Calculated properties

r²SCAN run on Pb₄S₃Se₂Sn in Imm2 finished: enthalpy of formation = -0.62 eV atom⁻¹
MACE-MPA-0 (machine-learned potential) run on Al₃Hf₂Ir in R-3m finished: lowest ω_opt(Γ) (< 0 if imaginary) = 57.03 cm-1
HSE run on AuInSe₂ in R-3m finished: calculated smallest valence-to-conduction band gap at the same k-point = 1.084 eV
HSE run on AlGeSrZn₂ in I4mm finished: bulk elastic modulus = 57 GPa
GGA-PBEsol run on Ba₃HfO₉TiZr in P3m1 (remark: doubtful: the cell and its end members may not have kept one structure) finished: mixing energy relative to Ba₃HfZr₂O₉ and Ba₃HfTi₂O₉ in the P-3m1 structure = 0.286 meV atom⁻¹
vdW-DF3-opt2 run on Ge₄MoSi₄Ti₂W in C222 finished: volume per atom = 14.6 Å3/atom
r²SCAN run on CdHg₄Mg₂S₇ in R3m finished: lowest ω_opt(Γ) (< 0 if imaginary) = 16.82 cm-1
r²SCAN run on CuAgGeS2Te in Cm, +3% biaxial strain in the (010) plane, other dimensions held finished: calculated smallest valence-to-conduction band gap at the same k-point = 0.348 eV
DFT-LDA run on La₄SSe₃ in Pm-3m finished: enthalpy of formation = -2.10 eV atom⁻¹
r²SCAN run on AsScSr in P4/nmm (remark: doubtful) finished: electrical resistivity at 300 K = 72.5 μΩ-cm
HSE run on Cd3Hg2Zn3S8 in P3m1 finished: calculated band gap = 1.60 eV
r²SCAN run on CaMgO₆Pt₂ in R3 (remark: without LO-TO splitting) finished: top zone-centre optical mode = 631 cm-1
HSE run on rhombohedral KNbO₃ in R3m finished: calculated band gap = 3.69 eV
r²SCAN run on LaNi2B2C in I4/mmm finished: enthalpy of formation = -0.49 eV atom⁻¹
r2SCAN+rVV10 run on Se₂Te₂TiZr in P3m1, +1% uniaxial strain along [11-20], other dimensions held finished: density of states within about 0.2 eV of the Fermi energy = 0.272 states/eV per atom
DD-r2SCANH run on MgS₄SiTl₂ in I-42m finished: calculated band gap = 1.92 eV